First-principles data

According to r2SCAN+rVV10, the Cu3Au(111)/β-gallia-type gallium oxide (100) interface has an interface spacing of 2.46 angstrom.

At the r2SCAN+rVV10 level, the indium(101)/PdCoO2(01−11) interface shows an interface spacing of 1.07 angstrom.